tetragonal Ga1 Sb2 Ti5 (I4/mcm), (211)-oriented surface
functional: DFT (r2SCAN)
WF: 3.4 eV